First-principles data

Compound & Symmetry & Theory & Result \\
\hline
orthorhombic SmCoC$_{2}$ & #38 & r2SCAN meta-GGA & imaginary part of the dielectric constant due to interband transitions at 3 eV 11; imaginary part of the dielectric constant due to interband transitions at 5 eV 7.1 \\
cubic ZrNiRuAl & #216 & r2SCAN meta-GGA & imaginary part of the dielectric constant due to interband transitions at 3 eV 20; imaginary part of the dielectric constant due to interband transitions at 5 eV 12 \\
YRu2SiP & I4mm & r2SCAN meta-GGA & imaginary part of the dielectric constant due to interband transitions at 0.5 eV 18; imaginary part of the dielectric constant due to interband transitions at 0.75 eV 25; imaginary part of the dielectric constant due to interband transitions at 1 eV 27; imaginary part of the dielectric constant due to interband transitions at 1.25 eV 12; imaginary part of the dielectric constant due to interband transitions at 1.5 eV 9.2; imaginary part of the dielectric constant due to interband transitions at 2 eV 12 \\
Y2AgAl3 & Fmmm & r2SCAN meta-GGA & imaginary part of the dielectric constant due to interband transitions at 3 eV 13; imaginary part of the dielectric constant due to interband transitions at 5 eV 7.2 \\
PdNF & P-1 & r2SCAN+rVV10 & imaginary part of the dielectric constant due to interband transitions at 3 eV 5.9; imaginary part of the dielectric constant due to interband transitions at 5 eV 4.0 \\
tetragonal Cs$_{2}$RbAg$_{2}$Br$_{7}$ & #139 & r2SCAN+rVV10 & imaginary part of the dielectric constant due to interband transitions at 3 eV 0.10; imaginary part of the dielectric constant due to interband transitions at 5 eV 0.68 \\
orthorhombic Nb$_{2}$VRu$_{3}$ & #51 & r2SCAN meta-GGA & imaginary part of the dielectric constant due to interband transitions at 3 eV 30; imaginary part of the dielectric constant due to interband transitions at 5 eV 14 \\
orthorhombic HfZr$_{2}$NiIr$_{2}$Al$_{3}$ & #38 & r2SCAN meta-GGA & imaginary part of the dielectric constant due to interband transitions at 0.5 eV 52; imaginary part of the dielectric constant due to interband transitions at 0.75 eV 25; imaginary part of the dielectric constant due to interband transitions at 1 eV 24; imaginary part of the dielectric constant due to interband transitions at 1.25 eV 28; imaginary part of the dielectric constant due to interband transitions at 1.5 eV 37; imaginary part of the dielectric constant due to interband transitions at 2 eV 22 \\
orthorhombic LuGa & #63 & r2SCAN meta-GGA & imaginary part of the dielectric constant due to interband transitions at 0.5 eV 30; imaginary part of the dielectric constant due to interband transitions at 0.75 eV 28; imaginary part of the dielectric constant due to interband transitions at 1 eV 26; imaginary part of the dielectric constant due to interband transitions at 1.25 eV 21; imaginary part of the dielectric constant due to interband transitions at 1.5 eV 21; imaginary part of the dielectric constant due to interband transitions at 2 eV 14 \\
orthorhombic NbCoB$_{2}$ & #62 & r2SCAN meta-GGA & imaginary part of the dielectric constant due to interband transitions at 0.5 eV 66; imaginary part of the dielectric constant due to interband transitions at 0.75 eV 54; imaginary part of the dielectric constant due to interband transitions at 1 eV 42; imaginary part of the dielectric constant due to interband transitions at 1.25 eV 37; imaginary part of the dielectric constant due to interband transitions at 1.5 eV 27; imaginary part of the dielectric constant due to interband transitions at 2 eV 21 \\
Ca3NiC4 & C2/m & r2SCAN meta-GGA & imaginary part of the dielectric constant due to interband transitions at 3 eV 4.7; imaginary part of the dielectric constant due to interband transitions at 5 eV 4.4 \\
tetragonal Mg$_{4}$Pt$_{5}$In & #123 & r2SCAN meta-GGA & imaginary part of the dielectric constant due to interband transitions at 3 eV 11; imaginary part of the dielectric constant due to interband transitions at 5 eV 5.7 \\
monoclinic La$_{4}$Zn$_{2}$N & #12 & r2SCAN meta-GGA & imaginary part of the dielectric constant due to interband transitions at 3 eV 6.4; imaginary part of the dielectric constant due to interband transitions at 5 eV 6.3 \\
CaAgAuGa2 & Imm2 & r2SCAN meta-GGA & imaginary part of the dielectric constant due to interband transitions at 3 eV 8.0; imaginary part of the dielectric constant due to interband transitions at 5 eV 5.8 \\
rhombohedral BaNiPdGa & #160 & r2SCAN meta-GGA & imaginary part of the dielectric constant due to interband transitions at 3 eV 6.4; imaginary part of the dielectric constant due to interband transitions at 5 eV 4.4 \\
cubic AgNi$_{5}$Te$_{8}$ & #216 & r2SCAN meta-GGA & imaginary part of the dielectric constant due to interband transitions at 3 eV 7.7; imaginary part of the dielectric constant due to interband transitions at 5 eV 6.6 \\
monoclinic RhPtBi$_{4}$ & #14 & r2SCAN+rVV10 & imaginary part of the dielectric constant due to interband transitions at 3 eV 16; imaginary part of the dielectric constant due to interband transitions at 5 eV 6.1 \\
monoclinic AuTeSe & #13 & r2SCAN+rVV10 & imaginary part of the dielectric constant due to interband transitions at 3 eV 9.3; imaginary part of the dielectric constant due to interband transitions at 5 eV 6.1 \\
tetragonal Ti$_{5}$Ni$_{4}$Ir & #123 & r2SCAN meta-GGA & imaginary part of the dielectric constant due to interband transitions at 0.5 eV 90; imaginary part of the dielectric constant due to interband transitions at 0.75 eV 64; imaginary part of the dielectric constant due to interband transitions at 1 eV 36; imaginary part of the dielectric constant due to interband transitions at 1.25 eV 22; imaginary part of the dielectric constant due to interband transitions at 1.5 eV 17; imaginary part of the dielectric constant due to interband transitions at 2 eV 11 \\
rhombohedral KTiS$_{2}$ & #166 & r2SCAN meta-GGA & imaginary part of the dielectric constant due to interband transitions at 0.5 eV 18; imaginary part of the dielectric constant due to interband transitions at 0.75 eV 8.7; imaginary part of the dielectric constant due to interband transitions at 1 eV 3.8; imaginary part of the dielectric constant due to interband transitions at 1.25 eV 0.85; imaginary part of the dielectric constant due to interband transitions at 1.5 eV 0.19; imaginary part of the dielectric constant due to interband transitions at 2 eV 0.47 \\
tetragonal CdIn$_{5}$Ga$_{4}$ & #123 & r2SCAN meta-GGA & imaginary part of the dielectric constant due to interband transitions at 3 eV 4.5; imaginary part of the dielectric constant due to interband transitions at 5 eV 0.95 \\
Hf8C4N3 & C2/m & r2SCAN meta-GGA & imaginary part of the dielectric constant due to interband transitions at 0.5 eV 40; imaginary part of the dielectric constant due to interband transitions at 0.75 eV 32; imaginary part of the dielectric constant due to interband transitions at 1 eV 31; imaginary part of the dielectric constant due to interband transitions at 1.25 eV 23; imaginary part of the dielectric constant due to interband transitions at 1.5 eV 16; imaginary part of the dielectric constant due to interband transitions at 2 eV 14 \\
rhombohedral Eu$_{2}$NH & #166 & r2SCAN meta-GGA & imaginary part of the dielectric constant due to interband transitions at 3 eV 3.1; imaginary part of the dielectric constant due to interband transitions at 5 eV 4.7 \\
orthorhombic Pd$_{5}$AuZn$_{6}$ & #65 & r2SCAN meta-GGA & imaginary part of the dielectric constant due to interband transitions at 3 eV 8.2; imaginary part of the dielectric constant due to interband transitions at 5 eV 6.7 \\